| formula | space group | system | theory | nearest-neighbor distance of Ag at the dislocation core, charge state +1 [Å] | q_Löwdin(Ag) at the dislocation core, defect charge q = +1 [e] | core-centre distance of the minimum-energy site, charge +1 [Å] | excess Voronoi volume, in the undecorated dislocation core, of the lowest-energy site for defect charge +1 [%] |
|---|---|---|---|---|---|---|---|
| CdTe | F-43m | Ag interstitial at the Cd-core 30° Shockley partial dislocation, Burgers vector 1/6⟨112⟩, line along ⟨110⟩, glide plane (111), core structure: glide set, unreconstructed, one defect per 18.5 Å of line | DFT (r2SCAN) | 2.87 | 0.49 | 6.7 | 1.6 |